hexagonal PdCo4Fe in #191 by EAM (force field) -> V/N 12.0 Å3/atom
Po3Bi2 in R-3m by PET-MAD-S 1.6+D3(BJ) (machine-learned potential) -> c44 25.92 GPa, Poisson's ratio (Hill) 0.334
hexagonal CoKO2 in #194 by DFT-r2SCAN -> harmonic mean of the directional hole effective masses 4.309 m_e, G_VRH 89.56 GPa, Hill-averaged Young's modulus 223.5 GPa, c11 300.4 GPa, c12 91.33 GPa
hexagonal PdFeS2 in #187, at 16 GPa by DFT-HSE06 -> density of states N(E) averaged over approximately E_F ± 0.2 eV 0.280 states/eV per atom
IrCo5Ni4 in P3m1, at 7.5 GPa by PBEsol+DMFT -> largest screened d-shell local moment in the paramagnetic phase 0.772 μ_B, largest instantaneous d-shell moment m_inst 1.620 μ_B, quasiparticle mass enhancement 1/Z 1.999
FeSi2 in P6/mmm by DFT-HSE06 -> calculated E_gap 0.00 eV [observed: FeSi2 (β, Cmce): band gap 0.87 eV (pseudo-direct, approximate)]
rhombohedral WLiNa2O3Br3 in #146 by DFT-r2SCAN -> crystallographic density D_x 4.522 g/cm3, average nearest-neighbor distance 2.188 Å, lattice parameter a 6.424 Å, unit cell dimension c 16.16 Å, Br-site bond length averaged over the 7 nearest neighbours 3.066 Å
hexagonal GaNiIrSc in #186 by DFT-HSE06 (remark: doubtful: it includes the strain energy of another functional's geometry) -> E_f -0.72 eV per atom
tetragonal ZnMgAu2 in #123 by DFT (LDA) (remark: doubtful: it includes the strain energy of another functional's geometry) -> E_f -0.45 eV per atom
triclinic C10H5ClO3 in #2, at 2 GPa by HSE06+D3(BJ) (remark: doubtful) -> harmonic mean of the directional hole effective masses 5.824 m_e
Cu3ZnAl2 in Imma by MACE-MPA-0 (machine-learned potential) -> wavenumber of the lowest-lying optical phonon at the Brillouin zone centre (negative if imaginary) -29.06 1/cm
orthorhombic Ti2PbSnO6 in #38 by MACE-MPA-0 (machine-learned potential) -> wavenumber of the lowest-lying optical phonon at the Brillouin zone centre (negative if imaginary) 11.71 1/cm